Computed values

| compound | symmetry | method | formation enthalpy [eV per atom] |
|---|---|---|---|
| Li2AgBr3 | P-3m1 | r²SCAN | -1.30 |
| MgHfAl₂ | No. 123 | r²SCAN | -0.29 |